First-principles data

At the r²SCAN with HSE06 band edges level, interstitial P in zinc-blende AlAs (F-43m) (in the growth that favours it most, with chemical potentials relative to the elements of -0.24 eV for P) (remark: a lower state may be missing; the guest may have taken a host atom's site; not checked against measurements) shows a formation energy with Fermi level at valence band top (charge +1) of 2.63 eV.

At the r²SCAN+rVV10 with HSE06 band edges level, a substitutional Ru impurity at the W site in 2H-WSe<sub>2</sub> (at the chemical-potential limit giving the lowest formation energy, Δμ(Ru) = 0 eV, Δμ(W) = -0.19 eV (elemental references)) (remark: not checked against measurements) shows a formation energy with Fermi level at valence band top (charge +2) of 1.11 eV, a formation energy with Fermi level at valence band top (charge +1) of 1.24 eV, a formation energy with Fermi level at valence band top (charge 0) of 1.84 eV and a formation energy with Fermi level in mid gap of 1.84 eV.

At the r²SCAN with HSE06 band edges level, a substitutional W impurity at the Ta site in anosovite-type Ta<sub>3</sub>N<sub>5</sub> (8f position, 6-fold N coordination at mean distance 2.09 Å, chemical potentials vs the elements: W 0 eV, Ta -1.68 eV) (remark: not checked against measurements) shows a formation energy with Fermi level at valence band top (charge +1) of -1.01 eV, a formation energy with Fermi level at valence band top (charge 0) of 1.11 eV, a formation energy with Fermi level at valence band top (charge -1) of 3.46 eV, a formation energy with Fermi level at valence band top (charge -2) of 5.85 eV and a formation energy with Fermi level in mid gap of 0.12 eV.

According to r²SCAN+rVV10 with HSE06 band edges, a substitutional Sc impurity at the Sn site in alpha-SnO (No. 129) (at the chemical-potential limit giving the lowest formation energy, Δμ(Sc) = -5.4 eV, Δμ(Sn) = 0 eV (elemental references)) (remark: an unsure finite-size correction; not checked against measurements) has a formation energy with Fermi level at valence band top (charge +1) of 1.75 eV and a formation energy with Fermi level in mid gap of 1.89 eV.